Computed values

DFT (LDA) gives the (0 1 0) surface plane of monoclinic In2SbBi (P21/m, #11) (film thickness 7.2 Å) (remark: doubtful: the cells may differ in a second way, such as a distortion that only some of them made, so their differences needn't come from the stated change) a density of states within about 0.2 eV of the Fermi level of 0.524 states/eV per atom.
DFT-PBEsol predicts that a thin film exposing the (100) face of ordered Ti0.5Zr0.5 (~8 Å slab cut parallel to the {11-20} planes of the hexagonal parent structure) has a density of states within about 0.2 eV of the Fermi level of 1.323 states/eV per atom.
DFT (LDA) gives the (1 0 0) surface plane of tetragonal Co2HfSi2 (cobalt hafnium silicide) (I4/mmm, #139) (film thickness 7.4 Å) a density of states within about 0.2 eV of the Fermi level of 0.988 states/eV per atom.
DFT-PBE predicts that the (0 1 0) surface plane of monoclinic IrTe2 (iridium telluride) (C2/m, #12) (film thickness 8.0 Å) has a density of states within about 0.2 eV of the Fermi level of 0.461 states/eV per atom.
DFT-PBEsol predicts that the (11-20) surface plane of hexagonal ZrMoN2 (zirconium molybdenum nitride) (P-6m2, #187) (film thickness 4.5 Å) has a density of states within about 0.2 eV of the Fermi level of 0.645 states/eV per atom.
PW91 predicts that the (100) surface of YAg2 (I4/mmm) (3.6 Å film) has a density of states within about 0.2 eV of the Fermi level of 0.901 states/eV per atom.
DFT (LDA) predicts that a thin film exposing the (110) face of In (thickness ≈ 13 Å, Ag substituted for the outermost In) has a density of states within about 0.2 eV of the Fermi level of 0.364 states/eV per atom.
DFT-PBEsol gives LiMgPdHg (F-43m) a density of states within about 0.2 eV of the Fermi level of 0.359 states/eV per atom and a mean Fermi velocity of 9.355 10⁵ m/s.
r²SCAN+rVV10 predicts that a two-dimensional crystal of orthorhombic ordered CuSe0.5Te0.5 (Pmm2, #25) (2 ML) has a density of states within about 0.2 eV of the Fermi level of 0.382 states/eV per atom.
r²SCAN+rVV10 gives Mo (Im-3m) a density of states within about 0.2 eV of the Fermi level of 0.566 states/eV per atom and a mean Fermi velocity of 8.368 10⁵ m/s.
RPBE gives the (0 1 0) surface plane of monoclinic CuIn2 intermetallic (C2/m, #12) (film thickness 5.2 Å) (remark: doubtful) a density of states within about 0.2 eV of the Fermi level of 0.561 states/eV per atom.
optB88-vdW predicts that the (110) surface of Ti2CN (P4/mmm) (12.9 Å film) has a density of states within about 0.2 eV of the Fermi level of 0.325 states/eV per atom.
PBE+D3(BJ) predicts that HfSn2Se6 (C2/m) (remark: doubtful) has a density of states within about 0.2 eV of the Fermi level of 0.126 states/eV per atom.
DFT-PBEsol gives the (11-20) surface of Co3Ge2 (P-6m2) (3.9 Å film) a density of states within about 0.2 eV of the Fermi level of 1.267 states/eV per atom, a spin polarisation near the Fermi level of -45.99 % and a largest spin moment on one atom of 1.113 μB.
PBEsol+SOC gives a thin film exposing the (0001) face of ThCd3 intermetallic (thickness ≈ 10 Å, Hg substituted for the outermost Cd) a density of states within about 0.2 eV of the Fermi level of 0.693 states/eV per atom.
DFT-PBE gives the (11-20) surface plane of rhombohedral AuAg intermetallic (R-3m, #166) (film thickness 4.4 Å) (remark: doubtful) a density of states within about 0.2 eV of the Fermi level of 0.300 states/eV per atom.